Simulation summary

Calculations on tetragonal HfMn2AsP in P4/mmm, #123 with r2SCAN meta-GGA yield a density of states within about 0.4 eV of the Fermi level of 0.751 states/eV per atom.